compound  space group  theory  absolute value of the spin moment μS at the Mn site (SOC included) [μB]
Tl2MnF5  P4/mmm, no. 123  r²SCAN+U  3.28